Simulation summary

Task: estimate the DFT-r2SCAN result for an H atom (of a hydroxyl; nearest O at 0.981 and 1.80 Å; its O has In at 2.08 Å (which has 6 O), In at 2.16 Å (5 O)) at interstitial H (charge -1; as a hydroxyl; nearest metals Ga at 2.4 Å, Ga at 2.4 Å, In at 2.6 Å, In at 2.7 Å and In at 2.9 Å) in amorphous InGaZnO₄ generated with a cooling rate of 3 K/ps (remark: such values missed their lab check, which had only other elements; a learned potential made the glass; metals trap two of the electrons, and in HSE06 such forms are almost never as stable as charge +1).
Answer: ²H quadrupole coupling constant C_Q 0.236 MHz and electric-field-gradient (EFG) asymmetry η 0.08